Q: What does r²SCAN give for La6Rh3P [P21/m]?
A: The plasma frequency is 1.53 eV, the rms Fermi velocity is 2.19 ×10⁵ m/s, the resistivity times mean free path is 50.3 ×10⁻¹⁶ Ω m², the lowest plasma frequency is 1.36 eV, the highest plasma frequency is 1.75 eV and the resistivity times mean free path along best axis is 40.3 ×10⁻¹⁶ Ω m².